Q: What does HSE06 give for monoclinic BiGe2InSe5 (Cm)?
A: The calculated E_g is 0.82 eV.

Task: estimate the HSE06 result for Ti2InSi (P4/mmm).
Answer: calculated E_g 0.00 eV

Task: estimate the HISS result for Mg6LaSc (P4/mmm).
Answer: calculated E_g 0.00 eV

Q: What does SCAN+rVV10 give for trigonal Cd3S3TeZn (P3m1) (remark: doubtful: the gap is so narrow that the bands may be crossed or inverted)?
A: The calculated E_g is 0.04 eV.